First-principles data

r²SCAN+rVV10 run on ORb6Te2 [P-3m1] finished: volume = 36.1 Å³ per atom
HSE06 hybrid DFT run on BaO7Si2Zr [C2] finished: theoretical band gap = 6.09 eV
r²SCAN+U run on CuFeO6Te [P42nm] finished: theoretical band gap = 0.58 eV
r²SCAN+U run on Tl2Mn(H2P2O7)2·2H2O [P-1] finished: energy of formation = -1.83 eV per atom